Calculated properties

crystal & case & method & Mo restoring force (t = 15.09 fs) [eV/Å] & Mo restoring force (t = 32.52 fs) [eV/Å] & Mo restoring force (t = 51.47 fs) [eV/Å] & Mo restoring force (t = 71.09 fs) [eV/Å] & Mo restoring force (t = 100.51 fs) [eV/Å] & Mo restoring force (t = 133.2 fs) [eV/Å] \\
\hline
initially clean Mo(100) surface with F at a coverage of 2.5 × 10¹⁴ cm⁻² & recoil ejection of Mo from the surface, 0 K, 0.79 nm² cell, one trajectory: Mo kicked outward along the normal with 7.291 eV, 9 Mo-Mo and 1 Mo-F bonds to the surface, 1.70 Å below the topmost atom & r²SCAN molecular dynamics & 5.25 & 2.27 & 1.67 & 1.55 & 1.17 & 0.83 \\